Calculated properties

Q: What does rVV10 give for Br on the Te site (Br_{Te}) (site 2 of 7) in Pd3HfTe7Se [#156] (1 of 21 replaced)?
A: The density of states within about 0.4 eV of the Fermi energy is 0.463 states/eV per atom.

Task: estimate the MGGAC result for a neutral In vacancy (V_{In}) in InNi4Y [#216] (24-site supercell).
Answer: density of states within about 0.4 eV of the Fermi energy 0.775 states/eV per atom

Task: estimate the r2SCAN result for Au on the Ir site (Au_{Ir}) (site 2 of 4) in RhIr9Nb2 [#123] (dopant: Au, 2.78%).
Answer: density of states within about 0.4 eV of the Fermi energy 0.760 states/eV per atom

Task: estimate the rev-vdW-DF2 result for Pt on the Rh site (Pt_{Rh}) (site 3 of 3) in Rh3La [#12] (1 of 27 replaced).
Answer: density of states within about 0.4 eV of the Fermi energy 0.994 states/eV per atom

Q: What does TM give for ScPdNi4 [F-43m]?
A: The density of states within about 0.4 eV of the Fermi energy is 1.248 states/eV per atom.

Q: What does r2SCAN give for a neutral Zr-on-Ni antisite (Zr_{Ni}) in NiZrSi [#62] (24-site supercell)?
A: The density of states within about 0.4 eV of the Fermi energy is 0.528 states/eV per atom.

Q: What does vdW-DF-cx give for a neutral Ag-on-Au antisite (Ag_{Au}) in SnAg2Au [#123] (32-site supercell)?
A: The density of states within about 0.4 eV of the Fermi energy is 0.302 states/eV per atom.

Task: estimate the rev-vdW-DF2 result for In on the Cu site (In_{Cu}) in CuCa2O3 [#71] (1 of 5 replaced).
Answer: density of states within about 0.4 eV of the Fermi energy 0.166 states/eV per atom